Computed values

Within PBE, AlBN2 in P3m1, trigonal ((0001) biaxial strain, ε = -1.2%) is found to have a lattice constant a of 2.837 Å, a lattice constant c of 4.707 Å, a density of 3.331 g/cm³, a mean distance to the nearest neighbour of 1.642 Å, a shortest distance from N to its first shell of neighbours of 1.523 Å and a longest distance from N to its first shell of neighbours of 1.899 Å.
CuAuZn2Ge2 in R3m (-3% uniaxial strain along [0001]) was studied in PBEsol, where its density of states within about 0.2 eV of the Fermi level equals 0.303 states/eV per atom, its energy relative to the unstrained cell equals 4.009 meV/atom and its uniaxial stress, positive in tension equals -2.445 GPa.
HfSSe in P2/m, monoclinic (uniaxial strain ε = -1% along [001]) was studied in PBE+D3(BJ), where its lowest optical phonon at the zone centre (negative if imaginary) equals 59.35 cm⁻¹.
NaMgF3 in Pm-3m, cubic was studied in PBEsol, where its bulk modulus equals 74 GPa. In experiments on NaMgF3 (orthorhombic perovskite, Pnma), the bulk modulus is 75.7 GPa (single crystal, 298 K, adiabatic).